Simulation summary

Within HSEsol, trigonal platinum dibismuthide (P-3m1, #164) is found to have an electronic density of states near the Fermi level (within about 0.4 eV) of 0.492 states/eV per atom.
A neutral Pt_Se center (next to 1 Pt and 2 Ti) in monoclinic TiPtS2Se2 (Pm, #6) (vs. pure elements, 24 atoms/cell) was studied in rVV10, where its formation energy equals 1.3 eV.
A Mg_Si center in trigonal titanium disilicide (P3212, #153) (1/18 substitution) was studied in HSE12+SOC, where its electronic density of states near the Fermi level (within about 0.4 eV) equals 0.326 states/eV per atom.
A neutral Ba_i center in rhombohedral BaGa (R-3m, #166) (28-atom supercell, Ba-rich conditions) was studied in DFT-r2SCAN, where its formation energy equals 1.6 eV.
A Sc_Nb center (site 3 of 7) in orthorhombic Ti3Nb13 (Amm2, #38) (1/26 substitution) was studied in r2SCAN+SOC, where its electronic density of states near the Fermi level (within about 0.4 eV) equals 1.402 states/eV per atom.
Within HISS, Sc5Fe (P-1) is found to have a volume per atom of 22 Å^3/atom.
hexagonal CaLaPd4Ga2 (P-6m2, #187) was studied in DFT-r2SCAN, where its calculated bandgap equals 0.0 eV.
A neutral Se_Pb center (site 3 of 4) in rhombohedral Pb7Se6Te (R-3m, #166) (vs. pure elements, 42 atoms/cell) was studied in DFT-HSE06, where its formation energy equals 2.8 eV.
Within MACE-MPA-0 (machine-learned potential), monoclinic CsNa2TaSeS3 (Cm, #8) is found to have an E_form of -1.2 eV per atom.
Within DFT (LDA), PbTe3 (P4/nmm) is found to have an electronic density of states near the Fermi level (within about 0.4 eV) of 0.471 states/eV per atom.
A neutral V_As center in trigonal Ga6N2P3As (P3m1, #156) (vs. pure elements, 48 atoms/cell) was studied in r2SCAN+D4 (remark: doubtful), where its formation energy equals 2.5 eV.
The (100) facet of tetragonal ordered Mg0.8Zn0.2Se (I-4m2, #119) (thickness t = 6.2 Å) was studied in DFT-r2SCAN, where its calculated bandgap equals 2.8 eV.
The (110) facet of tetragonal ordered Ta2W0.5Mo0.5 (P4/mmm, #123) (thickness t = 4.5 Å) was studied in DFT-r2SCAN, where its electron work function equals 4.7 eV.
Te substituting for Br (site 1 of 3) in ZrIBr2 (Amm2) (1 in 16) was studied in rVV10, where its substitution energy equals 1.1 eV.
Within DFT-PBEsol, cubic CdO2 (Pa-3) is found to have an arithmetic mean of the Voigt and Reuss shear moduli of 38.55 GPa, a Hill-averaged Young's modulus of 104.7 GPa, a second-order elastic constant C11 of 185.8 GPa, a second-order elastic constant C12 of 91.61 GPa, a second-order elastic constant C44 of 33.70 GPa and a ν_VRH of 0.358.
A neutral V_Si center in tetragonal Zr4GaSi (I422, #97) (calculated in a cell of 24 atoms) was studied in r2SCAN+D3(BJ), where its electronic density of states near the Fermi level (within about 0.4 eV) equals 0.784 states/eV per atom.
Al substituting for Ni in NiSi2 (I4/mmm) (under -0.75% of biaxial strain in the (001) plane, 1 in 8) was studied in WC (remark: doubtful: it includes the strain energy of another functional's geometry), where its substitution energy equals 3.0 eV.
Within HSEsol, a neutral O_i center in tetragonal Pt3AuZn2 (P4/mmm, #123) (calculated in a cell of 24 atoms) is found to have an electronic density of states near the Fermi level (within about 0.4 eV) of 0.268 states/eV per atom.
A neutral V_Au center in tetragonal AuAg2In (P4/mmm, #123) (vs. pure elements, 32 atoms/cell) was studied in PET-OMat-S (machine-learned potential), where its formation energy equals 0.5 eV.
Within DFT-HSE06, hexagonal HfZr2N3 (P-6m2, #187) is found to have an electronic density of states near the Fermi level (within about 0.4 eV) of 0.190 states/eV per atom.
A sheet of Pt2PdSe6 (P-31m) (2 layers) was studied in r2SCAN+D3(BJ), where its ⟨d_NN⟩ equals 2.507 angstrom, its height difference Δz between the highest and lowest atoms equals 7.956 angstrom and its mean interlayer distance equals 5.315 angstrom.
tetragonal Ti2NbSi2 (P4/mbm, #127) was studied in DFT-PBEsol, where its E_form equals -0.8 eV per atom.
A neutral V vacancy (next to 2 Ru and 6 V) in V7Ru (Im-3m) (32-atom cell) was studied in r2SCAN+SOC, where its electronic density of states near the Fermi level (within about 0.4 eV) equals 1.220 states/eV per atom.
Within DFT-PBEsol, an As_Si center (3-fold site) in monoclinic Hf3Cu4Si4 (C2/m, #12) (1/12 substitution) is found to have a substitution energy of 0.5 eV.
Within DFT-HSE06, orthorhombic Th4N2Bi2SO (C222, #21) (remark: doubtful: it includes the strain energy of another functional's geometry) is found to have a mixing energy relative to Th2NBiO and Th2NBiS in the I-4m2 structure of -25.58 meV per atom.
The (110) facet of tetragonal Mn4Co3Ni (P4/mmm, #123) (thickness t = 8.0 Å) was studied in r2SCAN+rVV10, where its magnetization M equals 2.5 μB/atom.
A neutral V_K center in monoclinic KAuS3 (C2/c, #15) (vs. pure elements, 30 atoms/cell) was studied in DFT-HSE06 (remark: doubtful: it includes the strain energy of another functional's geometry), where its formation energy equals 3.5 eV.
The (11-20) surface of LiCrSe2 (R-3m) (14.6 Å film) was studied in DFT-r2SCAN, where its EA equals 4.8 eV.
A neutral Cu_i center in rhombohedral ordered YSc0.75In0.25N2 (R3m, #160) (vs. pure elements, 48 atoms/cell) was studied in optB86b-vdW (remark: doubtful: it includes the strain energy of another functional's geometry), where its formation energy equals 3.8 eV.
The (010) facet of monoclinic CuVO3 (Cm, #8) (thickness t = 9.4 Å) was studied in DFT-r2SCAN, where its ionization energy equals 4.9 eV.
A sheet of Sn3TeSeS4 was studied in PBEsol+D3(BJ), where its E_mix (reference: Sn3Se2S4 and Sn3Te2S4 sheets of the same type) equals 3.462 meV per atom.
Within PET-MAD-S 1.6 (machine-learned potential), WTaAs3 (C2/m) is found to have an E_form of -0.3 eV per atom.